DFT results

Task: estimate the PBEsol on r2SCAN+rVV10 geometries result for a freestanding HfO$_2$ thin film with (111) orientation and 5 cation layers derived from the R3 bulk structure (indexed on a 5.1 × 5.1 × 5.1 Å cell, at +1.5% biaxial strain, bare, faces named by its polarization as cut) (remark: not checked against measurements).
Answer: relative energy of the identically strained bulk counterpart (unstrained monoclinic P21/c bulk taken as zero) 209.7 meV per cation

Q: What does ωB97M-V/C-PCM//B3LYP-D4 give for the aqueous oxidation of the Si-Si bond of Si(AsH2)(SiH3)(OH)-SiH3 (a cluster model of silicon with arsenic) by peracetic acid (3 additional explicit water molecules, 1 M etchant, stepwise oxidation) (remark: this method missed its lab check; the change with temperature is unreliable)?
A: The log10 of the Eyring rate constant per bond (s⁻¹) at 80 °C and 1 M etchant is -2.5.

Task: estimate the r2SCAN+rVV10 result for a capacitor stack at 0 V (film: wurtzite GaN (0001), both electrodes: Ti-terminated TiB$_2$ (0001)) (thickness = 8 cation planes, misfit strain applied to the AlB$_2$-type TiB$_2$ electrodes, abrupt interfaces and a single domain assumed) (remark: not checked against measurements; the electrode is strained by up to 5.2%; carriers spilled into the film in r2SCAN+rVV10, so barriers and fields reflect a pinned band edge, not the interface).
Answer: normal component of the electric field within the film (negative if directed against the polarisation) 6.0 MV/cm

Q: What does optB88-vdW//r2SCAN+rVV10 give for the reaction Ru(EtCp)(dmpd) → C14H19Ru* + H* (by C-H scission; Ru(EtCp)(dmpd) = (2,4-dimethylpentadienyl)(ethylcyclopentadienyl)ruthenium) on clean Mo(110) surface (slab cell with a surface area of 1.12 nm²) (remark: r2SCAN+rVV10 missed its lab check on barriers; a lower path may exist)?
A: The apparent barrier (transition state vs. separated reactants) is -2.56 eV.

Q: What does CCSD(T)//ωB97X-D3(BJ) give for dissociative electron ionisation of an isolated Si$_2$Cl$_6$ molecule giving neutral Si(SiCl$_3$)Cl$_2$, Cl⁺ and 2 outgoing electrons (remark: not checked against measurements)?
A: The 0 K thermochemical threshold energy is 17.51 eV.

Q: What does a collision-limit estimate on ωB97M-V//PBE0-D3(BJ) give for the gas-phase reaction Bi(OSiMe3)3 → Bi(OSiMe3)2 + OSiMe3 (remark: not checked against measurements)?
A: The log10 of an upper bound on the high-pressure rate constant in s⁻¹ at 200 °C is -17.9, the log10 of an upper bound on the high-pressure rate constant in s⁻¹ at 300 °C is -11.2 and the log10 of an upper bound on the high-pressure rate constant in s⁻¹ at 400 °C is -6.4.

Task: estimate the PBE0-D3(BJ)//ωB97X-D3(BJ) result for the gas-phase dissociative electron attachment e⁻ + Ni(dmap)2 → Ni(dmap) + dmap⁻ (dmap: 1-dimethylamino-2-propoxo) (remark: not checked against measurements).
Answer: 0 K thermochemical threshold energy 2.62 eV

Task: estimate the detailed balance with unit sticking on optB88-vdW//rev-vdW-DF2 result for SiH$_2$Br$_2$ bound to the silicon-terminated (10$\bar{1}$1) face of hexagonal-phase MoSi$_2$ (remark: the same calculation in rev-vdW-DF2 missed its lab check on binding energies).
Answer: log₁₀ of the desorption rate coefficient in s⁻¹ at 200 °C 10.7, log₁₀ of the desorption rate coefficient in s⁻¹ at 300 °C 11.6 and log₁₀ of the desorption rate coefficient in s⁻¹ at 400 °C 12.2

Task: estimate the ωB97X-D3(BJ) result for gaseous SiOF (name: fluorooxosilicon).
Answer: zero-point vibrational energy 0.148 eV

Task: estimate the scalar-relativistic PBE0 result for an isolated pair of neutral Cl and Ta atoms (lowest electronic state found, relative to the separate atoms) (remark: not checked against measurements).
Answer: interatomic potential energy U(r) at r = 0.3 Å 7244.9 eV, interatomic potential energy U(r) at r = 0.35 Å 4837.9 eV, interatomic potential energy U(r) at r = 0.4 Å 3347.5 eV, interatomic potential energy U(r) at r = 0.45 Å 2356.3 eV, interatomic potential energy U(r) at r = 0.5 Å 1685.8 eV and interatomic potential energy U(r) at r = 0.6 Å 920.9 eV

Task: estimate the RPBE//rev-vdW-DF2 result for the Ir(111) surface reaction step Zn(C$_2$H$_5$)(s) + IrF$_6$(s) → Zn(C$_2$H$_5$)F(s) + IrF$_5$(s), with (s) denoting an adsorbed surface species (remark: this method puts whole depositions too far uphill).
Answer: energy change of the surface reaction, each species adsorbed on its own -0.34 eV

Q: What does HSE06-D3(BJ)//r2SCAN+rVV10 with a CCSD(T) cluster correction give for the etch step (*N)3Si(OH) + H2O(g) → (*N)2Si(OH)2 + *NH (H2O breaking the Si-N back bond) on (10$\bar{1}$0) surface of β-Si$_3$N$_4$ terminated by NH$_2$ (4.5 nm⁻²) and NH (4.5 nm⁻²) (1.32 nm² slab model) (remark: not checked against measurements)?
A: The binding energy of the reactant to the surface (negative if bound) is -0.59 eV.

Task: estimate the r2SCAN result for ZrGe2 (Cmcm) (r2SCAN structure, axes c < a < b).
Answer: Sharvin conductance per unit area through the (001) plane 0.368 ×10¹⁵ S/m², Sharvin conductance per unit area through the (100) plane 0.344 ×10¹⁵ S/m², Sharvin conductance per unit area through the (010) plane 0.172 ×10¹⁵ S/m², Sharvin conductance per unit area through the (110) plane 0.337 ×10¹⁵ S/m², Sharvin conductance per unit area through the (101) plane 0.339 ×10¹⁵ S/m² and Sharvin conductance per unit area through the (011) plane 0.361 ×10¹⁵ S/m²

Task: estimate the PBEsol result for w-Al$_{0.67}$Sc$_{0.33}$N with Zn at 12.5% of the metal sites and charge-balancing vacancies at 4.17% of the N sites (single-domain, fully relaxed Al$_{26}$Sc$_{16}$Zn$_6$N$_{46}$ supercell, one special quasi-random structure) (remark: not checked against measurements).
Answer: C11 251 GPa, C12 135 GPa, C13 116 GPa, C33 162 GPa and C44 86 GPa

Task: estimate the optB88-vdW//r2SCAN+rVV10 result for the reaction CoCp2 → Co(C5H5)* + C5H5* (CoCp2 = bis(cyclopentadienyl)cobalt) at a full inhibitor layer of bis(dimethylamino)dimethylsilane (bound by SiMe2(NMe2)2 → SiC6H17N2* + ½ H2; 0.7 per nm²) on clean Co(0001) surface (slab cell with a surface area of 1.47 nm²) (remark: not checked against measurements; from a constrained structure, not a true saddle; the inhibitors move aside, over an unknown barrier).
Answer: apparent barrier (transition state vs. separated reactants) 0.03 eV, E$_{TS}$ − E$_{IS}$, with the adsorbed state as initial state (IS) 1.21 eV and increase in TS energy caused by the inhibitor, relative to the uninhibited surface, each at its best site 0.86 eV

Task: estimate the r2SCAN+rVV10//rev-vdW-DF2 result for TiHF* → TiH* + F* on N/Ti-terminated TiN(100) (remark: this method puts whole depositions too far uphill).
Answer: energy change of the surface reaction, each species adsorbed on its own 1.39 eV